Simulation summary

formula & case & functional & remark & decadic logarithm of the reactive sticking coefficient at 300 °C in the absence of blocking by the layer \\
\hline
reaction Ru(EtCp)2* → Ru(cyclo[C(CHCH3)CHCHCHCH])(EtCp)* + H* on Ru(0001) precovered with 7.5 NH per nm² & 1.59 nm² cell & harmonic transition-state theory on r2SCAN+rVV10//rev-vdW-DF2 & the same calculation in rev-vdW-DF2 missed its lab check on clean surfaces' barriers; any barrier to entering the layer is left out; may be too fast, as any rise to the separated fragments isn't counted & -1.5 \\